When CaSb2H2F14 (P21/c, #14) is calculated with DFT-r2SCAN, the bulk modulus K is 20 GPa.
We ran r²SCAN+D4 on Nb3Te4S2 (C2/m, #12) and found that its bulk modulus K is 33 GPa.
When HgIn2Te (R-3m) is calculated with r²SCAN+rVV10, the bulk modulus K is 36 GPa.
We ran DFT-r2SCAN on rubidium molybdenum selenide (RbMo3Se3) (P63/m, #176) and found that its bulk modulus K is 33 GPa.